Computed values

lithium aluminum tetrafluoride (space group Cccm, #66), gap: HSE06, wavelength: 589, thickness: 500 by an independent-particle absorption spectrum (r2SCAN, shifted to HSE06's gap) -> computed absorption onset offset E_onset − Eg 0.64 eV, spread of the absorption onset energy E_onset between polarisations 0.16 eV, α at λ = 589 nm 0.00 per μm, theoretical maximum solar cell efficiency for a film 500 nm thick 0.0 %, 589 nm refractive index 1.32, birefringence at 589 nm 0.005
BaAg₂S₂ (space group P3̄m1, #164), gap: HSE06, wavelength: 589, thickness: 500 by an independent-particle absorption spectrum (r2SCAN, shifted to HSE06's gap) -> computed absorption onset offset E_onset − Eg 0.05 eV, 589 nm refractive index 2.76, birefringence at 589 nm 0.017
NaSiC₂ (space group P3̄m1, #164), gap: HSE06, wavelength: 589, thickness: 500 by an independent-particle absorption spectrum (r2SCAN, shifted to HSE06's gap) -> computed absorption onset offset E_onset − Eg 0.00 eV, 589 nm refractive index 2.52, birefringence at 589 nm 0.152
germanium disulphide (space group P4₂/nmc, #137), gap: HSE06, wavelength: 589, thickness: 500 by an independent-particle absorption spectrum (r2SCAN, shifted to HSE06's gap) -> computed absorption onset offset E_onset − Eg 0.39 eV, 589 nm refractive index 2.45, birefringence at 589 nm 0.025; vs experimental value: GeS2 (amorphous): refractive index = 2.1635 (at 532 nm)
CaMgGe (space group P4/nmm, #129), gap: HSE06, wavelength: 1064, thickness: 500 by an independent-particle absorption spectrum (r2SCAN, shifted to HSE06's gap) -> computed absorption onset offset E_onset − Eg 0.17 eV, spread of the absorption onset energy E_onset between polarisations 0.80 eV
NaSbSCl₂ (space group Cmcm, #63), gap: HSE06, wavelength: 589, thickness: 500 by an independent-particle absorption spectrum (r2SCAN, shifted to HSE06's gap) -> computed absorption onset offset E_onset − Eg 0.30 eV, 589 nm refractive index 2.00, birefringence at 589 nm 0.257
BSeBr (space group Pnma, #62), gap: HSE06, wavelength: 589, thickness: 500 by an independent-particle absorption spectrum (r2SCAN, shifted to HSE06's gap) -> computed absorption onset offset E_onset − Eg 0.12 eV, spread of the absorption onset energy E_onset between polarisations 0.12 eV, α at λ = 589 nm 0.00 per μm, theoretical maximum solar cell efficiency for a film 500 nm thick 3.5 %, νd 9.6
HgSiSe₃ (space group C222₁, #20), gap: own, wavelength: 589, thickness: 500 by r2SCAN -> computed absorption onset offset E_onset − Eg 0.22 eV, computed Kane energy at the minimum direct band gap 2.90 eV
ordered MoSe₁.₅S₀.₅ (space group P3m1, #156), gap: HSE06, wavelength: 589, thickness: 500 by an independent-particle absorption spectrum (r2SCAN+rVV10, shifted to HSE06's gap) -> computed absorption onset offset E_onset − Eg 0.65 eV, spread of the absorption onset energy E_onset between polarisations 0.60 eV, α at λ = 589 nm 13.62 per μm, theoretical maximum solar cell efficiency for a film 500 nm thick 16.6 %, 589 nm refractive index 4.42, birefringence at 589 nm 1.453
Si₂P₄O₃F₂ (space group P2₁, #4), gap: G0W0, wavelength: 589, thickness: 500 by an independent-particle absorption spectrum (r2SCAN+rVV10, shifted to G0W0's gap) -> computed absorption onset offset E_onset − Eg 0.00 eV, 589 nm refractive index 2.80, birefringence at 589 nm 1.841
LiBeCl₃ (space group C2/m, #12), gap: HSE06, wavelength: 589, thickness: 500 by an independent-particle absorption spectrum (r2SCAN+rVV10, shifted to HSE06's gap) -> computed absorption onset offset E_onset − Eg 0.19 eV, spread of the absorption onset energy E_onset between polarisations 0.38 eV, α at λ = 589 nm 0.00 per μm, theoretical maximum solar cell efficiency for a film 500 nm thick 0.0 %, 589 nm refractive index 1.72, birefringence at 589 nm 0.025
CuI₇ (space group P1, #1), gap: HSE06, wavelength: 589, thickness: 500 by an independent-particle absorption spectrum (r2SCAN+rVV10, shifted to HSE06's gap) -> computed absorption onset offset E_onset − Eg 0.37 eV, spread of the absorption onset energy E_onset between polarisations 0.46 eV, theoretical maximum solar cell efficiency for a film 500 nm thick 24.4 %, birefringence at 589 nm 4.576